Formula	Symmetry	Method	Remark	Lowest zone-centre optic mode frequency (negative when imaginary) [cm⁻¹]
Cu2 Hg1 Se1 Si1 Te3	Cm, monoclinic	PET-OMat-S (machine-learned potential)	-	31.02
Ga3 Mg2 Ni1	Cmcm, orthorhombic	PBEsol	-	58.95
Hf4 Ni1 Sn1	P4/mcc, tetragonal	PBEsol	-	54.84
Cs5 Cu1 Sb2	R3̄m, rhombohedral	MACE-MPA-0+D3(BJ) (machine-learned potential)	-	26.02
ordered Mg₀.₄Zn₀.₆S₀.₂Te₀.₈	R3m, rhombohedral	LDA	-	27.08
ordered Mg₀.₄Cd₀.₆Se₀.₄Te₀.₆	I4̄m2, tetragonal	PBEsol	-	31.95
ordered Mn₂Ga₀.₅Al₂.₅	C2/m, monoclinic	PBEsol	-	109.0
Au2 Sn3	R3̄c, rhombohedral	PBEsol	-	35.02
Ag2 Mg1 Pt5	I4/mmm, tetragonal	PET-MAD-S 1.6 (machine-learned potential)	-	65.94
Mo2 Nb4 W3	P3̄m1, trigonal	SevenNet-l3i5 (machine-learned potential)	-	76.92
Al2 Fe1 Mn1	Fm3̄m, cubic	optPBE-vdW	-	201.6
Nb1 S4 Se2 Sn2	C2/m, monoclinic	rVV10	-	-82.34
Sc6Sb3AsSe2	C2/m	PET-OMat-S (machine-learned potential)	-	80.05
Ba2TiMnSe6	P-3m1	PBEsol	not the ground state	-43.68
Ca1 Co1 Ge2 Mn1	I4̄m2, tetragonal	PET-OMat-S (machine-learned potential)	-	107.5
TiCuB	Cmcm	PBEsol	-	186.6
Co1 Mn3	I4/mmm, tetragonal	MEAM (force field)	-	111.9
Zr4ZnSb	P4/mcc	PET-MAD-S 1.6 (machine-learned potential)	-	66.14
TaCrGaC	P-3m1	PET-OMat-S (machine-learned potential)	-	77.81
Ba1 Ga2 Ge1 In1	C2, monoclinic	MACE-MPA-0 (machine-learned potential)	doubtful: it relaxed to a cell whose proportions differ from the given one's by over 8%	46.15
PdAgF4	P21/c	PBEsol	-	49.33
Au1 Ir1 Sr4	P4/mmm, tetragonal	PBEsol	-	38.49
Mg3 Pd1 Zn1	C2/m, monoclinic	PET-OMat-S (machine-learned potential)	-	36.57
Mo1 O5 V1	Cm, monoclinic	MACE-MPA-0 (machine-learned potential)	-	66.07
Al4 Ir1 Ni1 Ru4	P4mm, tetragonal	SevenNet-0 (machine-learned potential)	-	55.79
Mo8 Ta1 W3	Immm, orthorhombic	EAM (force field)	-	125.0
BaRhAg2In4	R-3m	PET-OMat-S (machine-learned potential)	-	45.55
YSc2Pd4Zn	R-3m	PBEsol	-	47.72
Sr2Pt2Al3	C2/m	PBEsol	-	69.69
Fe3Co2Pt4	C2/m	EAM (force field)	-	61.37
Rb2Li2PbO4	C2/m	PBEsol	-	54.55
SrCuNiF6	C2	MACE-MPA-0 (machine-learned potential)	-	91.88